With r²SCAN, we obtain for CaNiGa in P4/nmm a spectral width of the indefinite-permittivity range of 0.00 eV and an avg. Im ε_inter for λ from 800 to 2500 nm of 23.
With r²SCAN, we obtain for Mg4ScS5 in I4/mmm a volume-normalized absorption cross section of a small nanosphere in water (400–700 nm) of 3.5 μm²/μm³ and a volume-normalized absorption cross section of a small nanosphere in water (700–1350 nm) of 14 μm²/μm³.